Simulation summary

Nb2MnCo3 (P63/mmc) by LDA (remark: doubtful: the smearing may have much effect on the result) → magnetization M 0.00 μB/atom
CuMnP (P4/nmm) by PBEsol → magnetization M 0.00 μB/atom
ordered MoVS2.5Se1.5 (P3m1), uniaxial strain ε = -1.6% along [1-100] by PBE+D3(BJ) → magnetization M 0.14 μB/atom
CdV2P4O14 (P-1) by r2SCAN → magnetization M 0.19 μB/atom
stannite-type Cu2NiSnS4 by PBE → magnetization M 0.12 μB/atom
SrCaCr2O5 (Pmmm) by PBE (remark: not the ground state) → magnetization M 0.53 μB/atom
CrNbS4 (Cmmm), uniaxial strain ε = -2% along [001] by PBEsol → magnetization M 0.39 μB/atom
MnTe2 (P63/mmc) by revPBE → magnetization M 1.00 μB/atom
CrMnP2O8 (P21/m) by PBE+U → magnetization M 0.58 μB/atom
Cd3Co3B4O12 (R3) by r2SCAN → magnetization M 0.14 μB/atom
FeI2, sheet, +0.5% biaxial strain in its plane by PBE (remark: not the ground state) → magnetization M 1.33 μB/atom
NaCdFe2F9 (C2/c) by PBE+U → magnetization M 0.00 μB/atom
Y2CoCrO6 (P21/c) by r2SCAN → magnetization M 0.30 μB/atom
AgCrTe2 (R3m) by PBE → magnetization M 0.75 μB/atom
Ni3Ge5As6 (I-43m) by PBE → magnetization M 0.00 μB/atom
FeNbO4 (F222) by PBEsol → magnetization M 0.00 μB/atom